Calculated properties

non-crystalline MgSiO3, reaction Mg-O + NH3 → Mg-NH2 + H-O of one molecule with one Mg-O bond, at one 1.88 Å bond picked for a low product, with the attacked Mg bonded to 4 O, and the leaving O to 1 Si and 2 Mg at angles of 118° and 119° to the bond, in the product by r2SCAN+rVV10 (remark: a learned potential made the glass; other bonds change too; the attacked bond doesn't fully break) → Mg···O separation of the attacked centre and the leaving atom 2.12 Å, Mg(attacked)–N(molecule) distance 2.06 Å, interatomic distance between the reacting molecule's N and the migrating H 4.04 Å, distance between the leaving-group oxygen and the transferring hydrogen 0.98 Å